First-principles data

Within HSE03, a sheet of HfPtS$_{3}$Se (space group Pm) (N = 2 layers) (remark: doubtful) is found to have an electron affinity of 5.31 eV.

A neutral Cu monovacancy in Cu$_{3}$In$_{7}$ (space group Im-3m) (40-atom cell, Cu-rich growth conditions) was studied in HSE06 (remark: doubtful: it includes the strain energy of another functional's geometry), where its formation energy equals 0.10 eV.

a (100)-oriented V$_{3}$C surface (space group Pmmn) (t$_{film}$ = 10.4 Å) was studied in HISS, where its density of states within about 0.2 eV of the Fermi level equals 0.503 states/eV per atom.

Within LDA, MoP (space group P3m1) is found to have a density of states within about 0.4 eV of the Fermi level of 0.408 states/eV per atom.

Within SCAN+rVV10, a (001)-oriented MgLa$_{2}$ surface (space group Cmcm) (t$_{film}$ = 8.6 Å) (remark: doubtful: the cells may differ in a second way, such as a distortion that only some of them made, so their differences needn't come from the stated change) is found to have a density of states within about 0.2 eV of the Fermi level of 1.527 states/eV per atom.

Within r²SCAN, a (001) film of Au$_{3}$Cu$_{2}$ (~13 Å thick ({111} of the parent tetragonal lattice), outermost Au replaced by Zn) is found to have a density of states within about 0.2 eV of the Fermi level of 0.265 states/eV per atom.

Within PBEsol+D3(BJ), a substitutional C impurity at the N site in Ga$_{4}$NP$_{2}$As (space group Cm) (substituted fraction x = 1/4) (remark: doubtful: it includes the strain energy of another functional's geometry) is found to have a substitution energy of 2.04 eV.

Within HSE06, VHfNbC3 (space group P3m1) is found to have a theoretical band gap of 0.00 eV.

Within r²SCAN, Ti substituting for W (next to 8 W) in TaW3 (space group P4/mmm) (1 in 24) is found to have a density of states within about 0.4 eV of the Fermi level of 0.439 states/eV per atom.

Within PBEsol, the (10-10) surface of Hf6GaSb2 (space group P-62m) (19.4 Å film) is found to have a density of states within about 0.2 eV of the Fermi level of 0.719 states/eV per atom.

Within SG4, Zn$_{4}$NiP$_{7}$ (space group P1) (dopants close together) (remark: doubtful: it includes the strain energy of another functional's geometry) is found to have an interaction energy of the pair (negative for attraction) of -2.211 eV.

Within PBEsol, Li$_{2}$BaSiSTeSe$_{2}$ (space group Cm) is found to have a density of 4.077 g/cm³, a mean distance to the nearest neighbour of 2.439 Å, a lattice constant a of 8.379 Å, a lattice constant b of 9.671 Å, a lattice constant c of 6.396 Å and a β of the conventional cell of 128.7 °.